Calculated properties

Within rev-vdW-DF2, TiF2 on the silicon-terminated (021) surface of C49-phase TiSi2 (lattice parameters a < c < b) (remark: the surface itself rearranges) is found to have a Bader charge on the adsorbate (net) of 0.25 e, a ΔWF on adsorption, 1.36 nm² per adsorbate of 0.20 eV and a highest harmonic wavenumber of the adsorbate of 692 cm⁻¹. Si2H6 adsorbed on Mo(110) precovered with 8.9 Cl per nm² (1.12 nm² cell) was studied in rev-vdW-DF2 (remark: an adsorbed state may be short-lived), where its Bader charge on the adsorbate (net) equals 0.01 e, its work function change upon adsorption, ΔΦ equals 0.01 eV and its highest harmonic wavenumber of the adsorbate equals 2163 cm⁻¹. HfCl4 on AlN(0001) where there are three F to every four outermost Al atoms (coverage 1.00 per nm², intact) was studied in r2SCAN+rVV10 (remark: the slab has an unscreened polarization field; a bond of the surface opens), where its Bader charge on the adsorbate (net, positive for electron loss) equals 0.01 e and its adsorbate-induced shift of the vacuum level equals 0.68 eV. CH3NCH adsorbed on W(110) was studied in rev-vdW-DF2, where its Bader charge on the adsorbate (net) equals -1.07 e, its ΔWF on adsorption, 1.14 nm² per adsorbate equals -0.68 eV and its highest harmonic wavenumber of the adsorbate equals 3013 cm⁻¹.